DFT results

With HSE06, we obtain for Rb2MgSiS4 [Fddd, #70] a calculated minimum direct energy gap of 4.07 eV and a calculated band gap including spin-orbit coupling of 4.07 eV.
With r²SCAN+rVV10 shifted to the HSE06 gap, we obtain for C14H26N2O8 [C2, #5] a long-wavelength refractive index of 1.60, an ε∞ of 2.55, a 589 nm refractive index of 1.61, a long-wavelength birefringence of 0.164, a birefringence at 589 nm of 0.182 and an Abbe coefficient of 47.
With r2SCAN, we obtain for Pt2Ag3Au2 [C2/m, #12] an unscreened Drude plasma energy of 5.41 eV, a lowest bare plasma energy over all polarisations of 5.02 eV, a ħω of the lowest plasmon of 22.57 eV, a plasmonic FOM (−Re ε/Im ε) at 633 nm of 0.45, a solar absorptance of an opaque sample of 34 % and a VLT (10 nm film) of 27 %.
Calculations on Mg2ZnIrO6 [R3, #146] with r2SCAN yield a pressure coefficient of the band gap dE_g/dP of -4.7 meV/GPa, a calculated bandgap volume deformation potential αV of 0.68 eV, a calculated logarithmic volume derivative of the minimum direct bandgap of 1.56 eV, a d ln μ/d ln V of the magnetic moment μ of 0.26 and a bulk modulus under hydrostatic loading of 146 GPa.
With r2SCAN, we obtain for Y2CoC4 [Ibam] a formation energy from the elements of -0.37 eV/atom.
Calculations on PdPtBi [C2/m, #12] with r2SCAN yield a formation energy from the elements of -0.19 eV/atom.
Calculations on LiAgPo [F-43m, #216] with r²SCAN+rVV10 yield a formation energy from the elements of -0.42 eV/atom.
Calculations on SrPaUS6 [P-31c, #163] with r²SCAN+rVV10 yield a ΔE_hull of 45 meV/atom, a cohesive energy Ec of 5.52 eV/atom, a crystal density of 4.91 g/cm3 and a formation energy per atom including spin-orbit coupling of -1.840 eV/atom.